Calculations on the (010) surface of MnOF2 [P21/c] (7.4 Å film) with PBEsol+DMFT yield a calculated bandgap energy of 0.0 eV.
With HSE06, we obtain for the point defect Zn_Al (site 7 of 7) in Ti5Al11 [P4mm, tetragonal] (1 out of 22) a ΔE_sub of 0.4 eV.